First-principles data

Calculations on the reaction Ru(dmpd)2* + H* → Ru(dmpd)* + Hdmpd* on Ru(0001) precovered with 10.1 H per nm² (1.59 nm² cell, Hdmpd: 2,4-dimethyl-1,3-pentadiene, dmpd: 2,4-dimethylpentadienyl) with rev-vdW-DF2 (remark: this method missed its lab check on clean surfaces' barriers; the search may have missed a lower arrangement of the layer; the path may rise further; the barrier may be too low, as DFT didn't follow the whole path; a lower path may have been missed; only an estimate, as no saddle converged) yield an activation barrier from the separately adsorbed reactants of 1.41 eV.
With RPBE//rev-vdW-DF2, we obtain for the reaction CH2CHCHCO* + O* → CHCHCHCO* + OH* on Rh(211) an activation barrier from the separately adsorbed reactants of 1.62 eV.
With rev-vdW-DF2, we obtain for the surface step Mo(CO)6* + O* → Mo(CO)5* + CO2* on an Mo(110) slab carrying 4.6 preadsorbed O atoms per nm² (in-plane cell area 1.75 nm²) (remark: this method missed its lab check on clean surfaces' barriers; the barrier may be too high, as the path starts above the reactants' lowest state) an activation barrier from the separately adsorbed reactants of 1.90 eV.
With rev-vdW-DF2, we obtain for the reaction W(N(CH3)2)* + H* → W* + HN(CH3)2* on W(110) (remark: this method missed its lab check; the saddle is only one stage's, and another may be higher; DFT didn't follow the whole path) an activation barrier from the separately adsorbed reactants of 1.22 eV.
With RPBE//rev-vdW-DF2, we obtain for the surface reaction CNC(CH3)NCHO* + O* ⟶ CNC(CH3)NCO* + OH* on the Ir(111) slab an activation barrier from the separately adsorbed reactants of 2.11 eV.
Calculations on the formation of CH3CH(CH3)CH3* and RuF4* from Ru(CH3CH(CH2)CH3)F4* and H* on the Al termination of RuAl(100) with RPBE//rev-vdW-DF2 (remark: the saddle is only one stage's, and another may be higher; a much lower path may exist; DFT didn't follow the whole path) yield an activation barrier from the separately adsorbed reactants of 1.38 eV.
With optB88-vdW//rev-vdW-DF2, we obtain for RuF2* + H* → RuF* + HF* on Ru/Si-terminated CsCl-type RuSi(110) (remark: the same calculation in rev-vdW-DF2 missed its lab check) an activation barrier from the separately adsorbed reactants of 0.77 eV.
With RPBE//rev-vdW-DF2, we obtain for the reaction AlH(CH3)2* + ScBr3* → AlH(CH3)2Br* + ScBr2* on Al/Sc-terminated Al3Sc(111) (remark: the saddle is only one stage's, and another may be higher; DFT didn't follow the whole path) an activation barrier from the separately adsorbed reactants of 0.84 eV.
With RPBE//rev-vdW-DF2, we obtain for the reaction TiBr4* + Si* → TiBr3* + SiBr* on Si-terminated C49-TiSi2(021) (axes a < c < b) (remark: the path may rise further; only an estimate, as no saddle converged) an activation barrier from the separately adsorbed reactants of 0.27 eV.
Calculations on the reaction hfac* + O* → CF3C(O)CC(CF3)O* + OH* on Cu(111) (hfac: hexafluoroacetylacetonate) with r2SCAN+rVV10//rev-vdW-DF2 (remark: the same calculation in rev-vdW-DF2 missed its lab check) yield an activation barrier from the separately adsorbed reactants of 0.77 eV.